Computed values

With HSE06, we obtain for C on O's site with added H near the interface of amorphous HfO2 on amorphous InGaZnO4 (3.1 Å into the amorphous InGaZnO4 from interface 1) (remark: one site in one model; the passivant doesn't stay bonded at the defect; its depth differs with its charge) a net spin magnetic moment in charge state +7 of 0.00 μB.

Calculations on interstitial hydrogen near the SiO₂/Si(111) heterointerface (depth of 0.8 Å in amorphous SiO₂ from interface 2, 1 O neighbor(s) in charge state +1, 1 Si neighbor(s) in charge state -1) with HSE06 (remark: one site in one model; its rebonding leaves an atom further out short of a bond) yield a net spin magnetic moment in charge state 0 of 1 μB, a shortest bond length of the H atom, to Si, charge state 0 of 1.488 Å, an IAO-based partial atomic charge on H at total charge 0 of -0.13 e and a Hirshfeld spin on the main spin-bearing atom, Si, q = 0 of 0.42 μB.

With HSE06, we obtain for an O vacancy with added NH near the interface of nitrided SiO2 on the polar faces of 4H-SiC (0.9 Å into the amorphous SiO2 from interface 1, the Si face, (0001), of 4H-SiC against nitrided SiO2) (remark: one site in one model; the passivant doesn't stay bonded at the defect; its rebonding leaves an atom further out short of a bond) a net spin magnetic moment in charge state +2 of 0.00 μB.

Calculations on a regular As-As bond with added NH near the interface of Al2O3 on As-terminated In0.5Ga0.5As(001) (in the In₀.₅Ga₀.₅As, 1.2 Å away from interface 1 with Al₂O₃, top (001) face, arsenic termination) with HSE06 (remark: one site in one model; the passivant doesn't stay bonded at the defect) yield a net spin magnetic moment in charge state +2 of 0.00 μB.

Calculations on V_O near the interface of orthorhombic HfO₂ with its (100) face on amorphous Al₂O₃ (site 2.1 Å deep in the orthorhombic HfO₂ layer from interface 2, bound to 3 Hf atoms) with HSE06 (remark: one site in one model) yield a net spin magnetic moment in charge state +1 of 1 μB, a shortest Hf···Hf separation across the vacancy, charge state +1 of 3.57 Å and a Hirshfeld spin on the main spin-bearing atom, Hf, q = +1 of 0.40 μB.

Calculations on an O vacancy with added N near the interface of GeO2 on Ge(001) (0.4 Å into the amorphous GeO2 from interface 1) with HSE06 (remark: one site in one model) yield a net spin magnetic moment in charge state 0 of 1 μB, a shortest bond length of the N atom, to Ge, charge state 0 of 1.765 Å, an IAO-based partial atomic charge on N at total charge 0 of -0.84 e and a Hirshfeld spin on the main spin-bearing atom, N, q = 0 of 0.46 μB.

With HSE06, we obtain for an O vacancy near the SiO₂/Si₀.₇₅Ge₀.₂₅(110) interface, Si₀.₇₅Ge₀.₂₅ coherently strained to Si (0.3 Å from interface 1 in a-SiO₂, coordinated by 2 Si) (remark: one site in one model) a net spin magnetic moment in charge state -1 of 1 μB, a shortest Si···Si separation across the vacancy, charge state -1 of 4.04 Å and a Hirshfeld spin on the main spin-bearing atom, Si, q = -1 of 0.57 μB.

With HSE06, we obtain for an O vacancy with added H near the interface of amorphous HfO2 on amorphous SiO2 (5.5 Å into the amorphous HfO2 from interface 1) (remark: one site in one model; the passivant doesn't stay bonded at the defect) a net spin magnetic moment in charge state +2 of 1 μB, a shortest bond length of the H atom, to O, charge state +2 of 0.965 Å, an IAO-based partial atomic charge on H at total charge +2 of 0.39 e and a Hirshfeld spin on the main spin-bearing atom, Hf, q = +2 of 0.33 μB.

Calculations on interstitial H near the interface of orthorhombic Hf0.5Zr0.5O2(100) on amorphous Al2O3 (0.2 Å into the orthorhombic Hf0.5Zr0.5O2 from interface 2, bonded to 1 O at charge +1, bonded to 1 Al at charge -1) with HSE06 (remark: one site in one model) yield a net spin magnetic moment in charge state +1 of 0.00 μB, a shortest bond length of the H atom, to O, charge state +1 of 0.992 Å and an IAO-based partial atomic charge on H at total charge +1 of 0.36 e.

With HSE06, we obtain for V_O with 2 N substituting for 2 adjacent O, near the amorphous ZrO₂/amorphous Al₂O₃ interface (a-Al₂O₃ side of interface 1, d = 0.1 Å) (remark: one site in one model) a net spin magnetic moment in charge state -2 of 0.00 μB.

With HSE06, we obtain for V_Al near the interfaces of SiO₂ on polar-terminated Al₀.₂₅Ga₀.₇₅N (Al₀.₂₅Ga₀.₇₅N side of interface 2, the N-face (0001̄) of Al₀.₂₅Ga₀.₇₅N facing SiO₂, 1.4 Å in, 4 N neighbours) (remark: one site in one model) a net spin magnetic moment in charge state -2 of 1 μB, a shortest N···N separation across the vacancy, charge state -2 of 3.45 Å and a Hirshfeld spin on the main spin-bearing atom, N, q = -2 of 0.77 μB.